compound, symmetry, system, functional, remark, result
BaSrMgSi2O7, P21, -, mBJ, doubtful, harmonic mean of the directional hole effective masses 6.055 m_e
CdI2-type HfSe2, -, "2D form, 1-layer", DFT-LDA, -, harmonic mean of the directional hole effective masses 0.153 m_e
CoSb2O3Br2, "P-1, #2", "2D form, 1-layer", HISS, not the ground state, harmonic mean of the directional hole effective masses 0.981 m_e; largest on-site spin moment 2.638 μB
SnCoCu4SiS7, "P1, #1", -, r2SCAN+rVV10, not the ground state, harmonic mean of the directional hole effective masses 0.409 m_e; largest on-site spin moment 2.291 μB
ordered Cd0.75Zn0.25S0.25Te0.75, "Amm2, #38", -, r2SCAN meta-GGA, -, harmonic mean of the directional hole effective masses 0.204 m_e; G_Hill 16.22 GPa; isotropic Young's modulus in the Voigt–Reuss–Hill (VRH) scheme 43.43 GPa; Poisson's ratio (Hill) 0.338; polycrystalline longitudinal elastic wave velocity v_l 3.467 km/s; transverse wave speed c_T in a polycrystalline solid 1.714 km/s
NbCa2N3, "C2/c, #15", -, optB88-vdW, -, harmonic mean of the directional hole effective masses 0.555 m_e
NbCs2FrO4, "I-42m, #121", -, mBJ, doubtful, harmonic mean of the directional hole effective masses 5.491 m_e
Sn2O3, "C2/m, #12", -, r2SCAN+D3(BJ)-ATM, -, harmonic mean of the directional hole effective masses 1.027 m_e
ScBi2Se4Cl, C2/m, -, DFT (PBEsol), -, harmonic mean of the directional hole effective masses 0.484 m_e
PdN2O6, P21/c, "sheet, 1 layer", r2SCAN+rVV10, doubtful, harmonic mean of the directional hole effective masses 3.055 m_e
CuC4N2H4Cl2, "C2/m, #12", "2D form, 2L", HISS, -, harmonic mean of the directional hole effective masses 1.057 m_e; largest on-site spin moment 0.723 μB
RbVN2, I-42d, -, r2SCAN meta-GGA, -, harmonic mean of the directional hole effective masses 0.442 m_e
Ag2SiTe3, "Cc, #9", -, DFT (PBEsol), doubtful: the gap is so narrow that the bands may be inverted, harmonic mean of the directional hole effective masses 0.195 m_e
Cs2GeCl5Br, "I4mm, #107", -, r2SCAN+SOC, -, harmonic mean of the directional hole effective masses 1.741 m_e
Au2SrSiSe4, "I222, #23", -, WC, -, harmonic mean of the directional hole effective masses 0.514 m_e
AuSc3O6, "P-1, #2", -, r2SCAN meta-GGA, -, harmonic mean of the directional hole effective masses 1.761 m_e